DFT results

## clean monoclinic HfO₂(001) surface, surface Hf atom (bonded to 6 O; 0.8 Å below the adsorbate-free surface's top heavy atom) beside intact adsorbed B2H6, adsorption density 0.95 nm⁻²
r²SCAN ΔSCF on r²SCAN+rVV10 geometries results
remark: its lab check passed, but had no case like this; the surface is metastable, as it has a lower form; its calibration, in a metal, may not carry over; at best metastable, as a reacted form is lower; a bond of the surface opens; less sure for a transition metal in a compound
Hf 4f7/2 binding energy (referenced to the vacuum level of the adsorbate-free surface, calibrated to one measured line): 21.94 eV